First-principles data

Formula & Space group & System & Method & Remark & Result \\
\hline
amorphous In-Ga-Zn oxide (In:Ga:Zn = 1:3:2) & - & O atom (bonded to 2 In and 1 Zn; 3.97 Å from the defect) at an O vacancy holding two H (charge +2; as one H on metal and a hydroxyl; the missing O was bonded to 2 In and 1 Ga; nearest metals Ga at 1.9 Å, In at 2.1 Å, In at 2.2 Å, Ga at 3.2 Å and Ga at 3.2 Å) & DFT (r2SCAN) & not checked against measurements; a learned potential made the glass; without the cell's charged background, about 0.2 eV higher per unit of positive charge; with the core hole its sign may differ & initial-state O 1s binding-energy shift (relative to its element's mean in the defect-free film) -0.18 eV; initial-state O 1s binding-energy shift (relative to the same atom without the defect) 0.11 eV \\
calcium–ruthenium neutral-atom pair in isolation & - & lowest-energy electronic solution found & scalar-relativistic r²SCAN & - & highest occupied orbital energy (1.2 Å apart) -5.43 eV; highest occupied orbital energy (1.3 Å apart) -4.50 eV; highest occupied orbital energy (1.4 Å apart) -3.74 eV; highest occupied orbital energy (1.5 Å apart) -3.20 eV; highest occupied orbital energy (1.6 Å apart) -2.80 eV; highest occupied orbital energy (1.8 Å apart) -3.35 eV \\
LuPtGa & Pnma & relaxed using the r2SCAN functional, b the shortest axis and c the longest & HSE06 + Boltzmann transport with a constant mean free path & the same calculation in r2SCAN missed its lab check; so anisotropic that a polycrystal's value can lie far from the mean & apparent carrier density from the size of the mean Hall coefficient at 295 K 7.54 ×10²² cm⁻³; Hall mobility at 295 K per nm of mean free path 0.567 cm²/(V s) \\
NbN & Fm$\bar{3}$m & pure shear stress on the (001) plane in the [110] direction & DFT (PBEsol) & not checked against measurements; in r2SCAN the structure is unstable, or nearly so, even before it's strained; another distortion may set in much earlier; earlier instabilities weren't tested & engineering shear strain at the peak stress 42 % \\
sinoite (Si$_2$N$_2$O) & - & C replacing N, charge 0, spin 1/2, about C1 symmetry, nucleus: N with 3 Si at 1.72 to 1.73 Å, 2.82 Å from the atom with the most spin & DD-PBE0 on HSE06 geometries & - & isotropic ¹⁴N hyperfine coupling a 7.25 MHz; axial ¹⁴N hyperfine coupling b (A∥ = a + 2b) 1.55 MHz; quadrupole coupling eQVzz/h of ¹⁴N -2.19 MHz; net spin on the atom (in its Voronoi cell) 0.028 electrons \\
amorphous Ga-Zn mixed oxide with a molar Ga-to-Zn ratio of 2:1 & - & O atom (bonded to 2 Ga and 1 Zn; 3.06 Å from the defect) at an O vacancy (charge 0; the missing O was bonded to 3 Ga; nearest metals Ga at 1.6 Å, Ga at 1.7 Å, Ga at 2.4 Å, Ga at 2.8 Å and Zn at 3.1 Å) & DFT (r2SCAN) & such values missed their lab check; a learned potential made the glass; includes a lasting rearrangement of the glass; the sign means little, as η is near 1 & quadrupole coupling C_Q of ¹⁷O 4.40 MHz; field-gradient asymmetry η 0.96 \\
porous OSG (SiCOH) network of composition Si$_{27}$C$_{18}$O$_{45}$H$_{54}$ with three Si atoms for every two methyl groups & - & one Cl2 molecule, at one supercell's bottleneck, with a closest Cl–H contact of 2.64 Å and its centre 3.03 Å from the nearest atom of the empty host & transition-state theory on r²SCAN+rVV10 & not checked against measurements; the glass is a bond-switching model; may hold only below about 10^4 Pa; for the intact gas, which may also react with the glass; a lower path may be missing; uncertain by an order of magnitude or more; a real film may be far more permeable & log10 of the permeability in mol/(m s Pa) (that cell's, dilute gas, 25 °C) -9.8 \\
third intermediate in the aqueous cleavage of the Si-O bond of SiF3-OSi(NH2)3 (a cluster model of silicon oxynitride) by acid hydrolysis with H3O⁺ & - & 3 further explicit waters, etchant at 1 mol/L, associative path; at this point: adduct & ωB97M-V/SMD//B3LYP-D4 & - & Si-O Wiberg bond order (bond to the leaving group) 0.35; intrinsic atomic orbital charge on the central Si 2.03 e; intrinsic atomic orbital charge on the leaving O -0.87 e \\
Cu$_2$O(100) with bridging OH at an areal density of 5.6/nm², standing in for copper's native oxide & - & tricarbonyl(trimethylenemethane)ruthenium adsorbed on a full inhibitor layer of butylphosphonic acid (bound by BuPO3H2 + OH* → PC4H10O3* + H2O; 5.6 per nm²), less one molecule per cell,, simulation cell cross-section 1.43 nm² & transition-state theory on r²SCAN+rVV10 & not checked against measurements; the reference layer relaxed to a lower form; with estimated vibrations & Arrhenius activation energy of molecular desorption (250 °C) 0.52 eV; log10 of the prefactor of molecular desorption in s⁻¹ (250 °C) 17.6; log10 of the rate constant of molecular desorption in s⁻¹ (150 °C) 11.4; log10 of the rate constant of molecular desorption in s⁻¹ (250 °C) 12.6 \\
Ir(111) (clean surface) & - & Cl atom (bonded to Ta, and to Ir of the surface; one of 4 alike) of intact adsorbed TaCl5, adsorbate coverage of 0.98 per nm² & RPBE ΔSCF on r²SCAN+rVV10 geometries & its lab check passed, but had no case like this & core-level Cl 2p3/2 binding energy (from the Fermi level, calibrated to one measured line) 198.31 eV \\
Rh(111) (clean surface) & - & surface Rh atom (bonded to 9 Rh, and to C of the adsorbate; 0.1 Å above the adsorbate-free surface's top heavy atom; one of 2 alike) beside intact adsorbed CF2, adsorbate coverage of 1.01 per nm² & RPBE ΔSCF on r²SCAN+rVV10 geometries & its lab check passed, but had no case like this & core-level Rh 3d5/2 binding energy (from the Fermi level, calibrated to one measured line) 307.05 eV; core-level Rh 3d5/2 binding-energy shift (relative to the substrate's own line) -0.17 eV \\
the gas-phase reaction MeCpH → cyclo[C(CH2)CHCHCHCH] + H2 & - & MeCpH: 1-methylcyclopentadiene & CCSD(T)//PBE0-D3(BJ) & not checked against measurements & reaction enthalpy at 298 K 117.0 kJ/mol \\
amorphous MoO$_3$ with an OH density of 4.1 nm⁻², as a model of native Mo oxide & - & reaction O-H* + Hf(NMe2)4 → O-Hf(NMe2)3* + HNMe2 (Hf(NMe2)4 = tetrakis(dimethylamido)hafnium) at a full inhibitor layer of aniline (bound by aniline + OH* → C6H6N* + H2O; 2.7 per nm²), simulation cell cross-section 1.46 nm² & r²SCAN+rVV10 & not checked against measurements; a structure isn't fully relaxed; one patch of a glass that a learned potential made & reaction energy (from the separated reactants to the separated products) -1.98 eV \\
Si-doped wurtzite AlN with Si on 6.25% of cation sites and charge-compensating vacancies on 2.08% of cation sites & - & (0001) film, biaxial strain ε = -2%, one Al$_{44}$Si$_3$N$_{48}$ quasirandom cell, no domain walls & DFT (r2SCAN) & not checked against measurements & piezoelectric constant e33 1.14 C/m²; piezoelectric constant e31 -0.68 C/m²; piezoelectric constant e15 -0.45 C/m²; piezoelectric constant e31,f of a clamped film -0.95 C/m² \\
gaseous SiHEt2 & - & name: diethylhydridosilicon & binary-encounter-Bethe (BEB) theory on Hartree-Fock orbitals with an ωB97M-V threshold & not checked against measurements & peak total electron-impact ionization cross section 15.0 Å²; electron energy at the peak of the ionization cross section 69 eV \\
gaseous GeH2Me & - & name: dihydrido(methyl)germanium & ωB97M-V//ωB97X-D3(BJ) & - & Ge 4p share of the orbital emptied by vertical ionization 73 %; Ge 4s share of the orbital emptied by vertical ionization 10 %; H 1s share of the orbital emptied by vertical ionization 9 %; C 2p share of the orbital emptied by vertical ionization 4 %; root-mean-square radius of the orbital emptied by vertical ionization 1.6 Å \\
SiHCl$_2$(a) → SiCl$_2$(a) + H(a) on the Si-terminated (111) face of NiSi$_2$ & - & - & rev-vdW-DF2 & - & Si-H distance in the transition state (breaking bond) 1.76 Å; magnitude of the transition state's imaginary frequency (rigid slab) 129 cm-1; net Bader charge on the adsorbate in the transition state -0.46 e; zero-point correction to the forward barrier -0.08 eV \\
diamond cubic Si & Fd$\bar{3}$m & interstitial Tc atom, total magnetization (μB): 0 for q = +1, 1 for q = 0 & DFT (r2SCAN) & from an extrapolated curve; such barriers missed their lab check, and real ones can be far lower & classical capture barrier from the configuration-coordinate curves (electron capture at charge +1) 2.49 eV \\
gas-phase ion-pair formation e⁻ + MgH(iPr) → MgH⁻ + iPr⁺ + e⁻ & - & - & r²SCAN-D4//ωB97X-D3(BJ) & not checked against measurements & thermochemical threshold energy at 0 K 8.53 eV \\
[Co(C$_6$H$_4$N$_3$)(H$_2$O)$_5$]2+ cation in aqueous media & - & octahedral, quintet, ligand bound by 1 ring N; ligand, in any protonation state: benzotriazole & ωB97M-V/SMD//B3LYP-D4 with 12 explicit outer waters & a ligand is largely a radical, so the oxidation state is only formal; a species' energy may be somewhat high, as it was relaxed in another filling of its open shell & total intrinsic atomic orbital charge on the outer waters 0.41 e \\
amorphous SiO$_2$ surface bearing 4.1 OH per square nanometer & - & etch step (*O)3SiF + NH3(g) → (*O)2SiF(NH2) + *OH (NH3 breaking the Si-O back bond), central Si with r(Si–F) = 1.58 Å and r(Si–O) = 1.60, 1.61, 1.63 Å before reaction, scissile bond 1.61 Å, A$_{cell}$ = 1.45 nm² & transition-state theory on HSE06-D3(BJ)//r²SCAN+rVV10 with a CCSD(T) cluster correction & r2SCAN+rVV10 missed its lab check on barriers; a higher saddle may lie on the way; one patch of a glass that a learned potential made; one site of one small amorphous model; the reference surface relaxed to a lower form; the surface is metastable, as it has a lower form & log10 of the rate of crossing the barrier in s⁻¹ (from the gas at 1 Torr, per free site, 25 °C) -8.8; log10 of the rate of crossing the barrier in s⁻¹ (from the gas at 1 Torr, per free site, 250 °C) -4.3; log10 of the rate of crossing the barrier in s⁻¹ (from the gas at 1 Torr, per free site, 600 °C) -1.9; log10 of the rate constant of crossing the barrier in s⁻¹ (from the adsorbed state, 25 °C) -8.1; log10 of the rate constant of crossing the barrier in s⁻¹ (from the adsorbed state, 250 °C) 0.4; log10 of the rate constant of crossing the barrier in s⁻¹ (from the adsorbed state, 600 °C) 4.9 \\
N_O in amorphous In-Ga-Zn-O (In:Ga:Zn = 2:1:2) & - & parent site O, CN = 4: Ga 1.82 Å, In 2.17 Å, In 2.27 Å, In 2.31 Å, Fermi level: CBM, references: ½N$_2$, ½O$_2$ & DD-PBE0 & a learned potential made the glass; not checked against measurements, and a related check on crystals missed; one site in one model & formation energy (charge +1) 6.10 eV; formation energy (charge -1) 3.12 eV \\
the gas-phase dissociative ionization e⁻ + tBuOH → OtBu + H⁺ + 2 e⁻ & - & parent molecule: tert-butanol & PBE0-D3(BJ)//ωB97X-D3(BJ) & - & thermochemical threshold energy at 0 K 17.93 eV \\
Ca$_2$Pt$_2$Cd & Immm & structure optimized with r2SCAN, axes chosen so that c > b > a & DFT (r2SCAN) & - & product ρλ of resistivity and mean free path (constant mean free path, along a) 11.4 ×10⁻¹⁶ Ω m²; product ρλ of resistivity and mean free path (constant mean free path, along b) 14.0 ×10⁻¹⁶ Ω m²; product ρλ of resistivity and mean free path (constant mean free path, along c) 21.6 ×10⁻¹⁶ Ω m²; product ρλ of resistivity and mean free path (constant mean free path, from the conductivity's mean over directions) 14.6 ×10⁻¹⁶ Ω m² \\
bixbyite In$_2$O$_3$ & - & interstitial F atom paired with an interstitial H atom, charge +1, spin 1/2, about C1 symmetry, nucleus: O with 4 In at 2.22 to 2.27 Å and 1 O at 2.45 Å, with the most spin & r²SCAN on HSE06 geometries & the defect's images may have set the spin's place; in a test radical the isotropic part was over 25% off the all-electron value & isotropic ¹⁷O hyperfine coupling a -48.1 MHz; axial ¹⁷O hyperfine coupling b (A∥ = a + 2b) -60.1 MHz \\
amorphous In-Ga-Zn oxide (In:Ga:Zn = 3:1:1) & - & O atom (bonded to 1 Ga and 2 Zn; 3.11 Å from the defect) at an O vacancy (charge 0; the missing O was bonded to 2 In and 1 Zn; nearest metals In at 1.3 Å, In at 2.2 Å, Zn at 2.8 Å, Ga at 3.2 Å and In at 3.5 Å) & DFT (r2SCAN) & not checked against measurements; a learned potential made the glass; includes a lasting rearrangement of the glass; with the core hole its sign may differ & initial-state O 1s binding-energy shift (relative to its element's mean in the defect-free film) 0.27 eV; initial-state O 1s binding-energy shift (relative to the same atom without the defect) 0.39 eV \\
copper–indium neutral-atom pair in isolation & - & lowest-energy state found, zero impact parameter, as a function of c.m. collision energy & scalar-relativistic CCSD(T) & not checked against measurements & distance of closest approach (at 1 eV) 1.877 Å; distance of closest approach (at 3 eV) 1.774 Å; distance of closest approach (at 10 eV) 1.585 Å; distance of closest approach (at 30 eV) 1.361 Å; distance of closest approach (at 300 eV) 0.862 Å \\
one zinc atom on an unsupported, defect-free monolayer of 1H-WS$_2$ & - & as adsorbed, periodic sheet model with 81 atoms & HSE06+rVV10 on r²SCAN+rVV10 geometries & - & highest filled level relative to the vacuum (on the atom's side) -5.95 eV; lowest empty level relative to the vacuum (on the atom's side) -3.83 eV \\
amorphous In-Ga mixed oxide with a molar In-to-Ga ratio of 3:1 & - & O atom (of a hydroxyl; neighbours In at 2.15 Å (which has 6 O), In at 2.19 Å (5 O); H at 0.972 Å; 0.97 Å from the defect) at interstitial H (charge -1; as a hydroxyl; nearest metals In at 2.6 Å, In at 2.6 Å, In at 3.2 Å, Ga at 3.2 Å and In at 3.3 Å) & LAK on r²SCAN geometries & such values missed their lab check; a learned potential made the glass; it may ionize in a larger cell; metals trap two of the electrons, and in HSE06 such forms are almost never as stable as charge +1 & quadrupole coupling C_Q of ¹⁷O -7.11 MHz; field-gradient asymmetry η 0.38 \\
gaseous Hf(OtBu)2 & - & name: bis(tert-butoxo)hafnium & ωB97M-V without VV10//ωB97X-D3(BJ) & - & dipole moment 1.95 D \\
gas-phase oxidative addition of HI to RhCl(CO) to form RhHClI(CO) & - & - & PW6B95-D3(BJ)//ωB97X-D3(BJ) & the same calculation in ωB97M-V missed its lab check on activation energies & activation enthalpy at 298 K (from separated reactants, singlet path) -46.3 kJ/mol \\
amorphous form of InGaZnO$_4$ & - & Ga atom (bonded to 4 O; 3.66 Å from the defect) at an O vacancy (charge 0; the missing O was bonded to 1 Ga and 2 Zn; nearest metals Zn at 1.8 Å, Zn at 2.4 Å, Ga at 3.5 Å, Zn at 3.6 Å and Zn at 3.6 Å) & DFT (r2SCAN) & not checked against measurements; a learned potential made the glass; it may ionize in a larger cell; includes a lasting rearrangement of the glass; with the core hole its sign may differ & initial-state Ga 1s binding-energy shift (relative to its element's mean in the defect-free film) -0.08 eV; initial-state Ga 1s binding-energy shift (relative to the same atom without the defect) -0.33 eV \\